DFT results

When rhombohedral Mn₅CoNi (R3m, No. 160) ((0001)-plane biaxial strain: +2%) is calculated with SG4, the calculated band gap is 0.00 eV.